Ti3Rh6SnGe2 [Immm, no. 71] | r2SCAN meta-GGA | formation energy from the elements: -0.81 eV per atom
Ta3V4 [I4/mmm] | r2SCAN+SOC (remark: doubtful: it includes the strain energy of another functional's geometry) | formation energy from the elements: 0.01 eV per atom